Calculated properties

With HSEsol, we obtain for Cu4In3Sn3Bi2 in Cm a density of states within about 0.4 eV of the Fermi level of 0.323 states/eV per atom.

Calculations on Sn substituting for Mg in Mg2PdAu6 intermetallic in C2/m (1-in-8 replacement) with PBEsol yield a density of states within about 0.4 eV of the Fermi level of 0.291 states/eV per atom.

With PBEsol, we obtain for Ta2Pt in I4/mcm a density of states within about 0.4 eV of the Fermi level of 0.743 states/eV per atom, a shear modulus (Hill average) of 110.2 GPa, a Young's modulus (Hill average) of 288.6 GPa, an elastic constant C11 of 385.7 GPa, an elastic constant C12 of 220.8 GPa and an elastic constant C13 of 138.2 GPa.

With EV93, we obtain for Sn substituting for Ga in YCu3Ga2 intermetallic in P6/mmm (1-in-12 replacement) a density of states within about 0.4 eV of the Fermi level of 0.463 states/eV per atom.

Calculations on Pt6AuSn intermetallic in P4/mmm with MS1 yield a density of states within about 0.4 eV of the Fermi level of 0.875 states/eV per atom.

With rev-vdW-DF2, we obtain for Ag substituting for Au in Nb6RuAu intermetallic in Pm-3 (1-in-4 replacement) a density of states within about 0.4 eV of the Fermi level of 0.843 states/eV per atom.

Calculations on Zn substituting for Cu in MgScCu2 intermetallic in P4/mmm (1-in-16 replacement) with r2SCAN yield a density of states within about 0.4 eV of the Fermi level of 0.487 states/eV per atom.

Calculations on TaNbW4Mo10 intermetallic in P4/mmm with LDA yield a density of states within about 0.4 eV of the Fermi level of 0.501 states/eV per atom.

With r2SCAN, we obtain for Hf substituting for Zr (11-fold site) in zirconium bismuth arsenide (Zr6Bi2As) in P31m (1-in-18 replacement) a density of states within about 0.4 eV of the Fermi level of 0.763 states/eV per atom.

Calculations on Hf3Ti5Ru2 intermetallic in P1 with r2SCAN yield a density of states within about 0.4 eV of the Fermi level of 1.038 states/eV per atom and an energy of mixing from Ti4Ru and Hf4Ru in the I4/m structure of 24.40 meV/atom.

With GAM, we obtain for a neutral W-site vacancy in W2Ir9Pt intermetallic in P4/mmm (48 atoms per supercell) a density of states within about 0.4 eV of the Fermi level of 0.824 states/eV per atom.

With PBEsol, we obtain for a neutral Cu antisite on the Zr site (site 2 of 2) in ZrCuGa intermetallic in Imm2 (24 atoms per supercell) a density of states within about 0.4 eV of the Fermi level of 0.598 states/eV per atom.

With rVV10, we obtain for a neutral Se-on-Sb antisite (site 2 of 2) in Ge3Sb2Se2Te4 in Cm (33-atom cell) a density of states within about 0.4 eV of the Fermi level of 0.272 states/eV per atom.

With HISS, we obtain for a neutral Zr-site vacancy in HfZrAl4 intermetallic in F-43m (24 atoms per supercell) a density of states within about 0.4 eV of the Fermi level of 0.306 states/eV per atom.

Calculations on Ti2IrRh5 intermetallic in I4/mmm with LDA yield a density of states within about 0.4 eV of the Fermi level of 0.889 states/eV per atom.

Calculations on Ag2MnSbSe4 in Pmn21 with LDA yield a density of states within about 0.4 eV of the Fermi level of 0.320 states/eV per atom, a spin polarisation near the Fermi level of 76.20 % and a largest spin moment on one atom of 3.836 μB.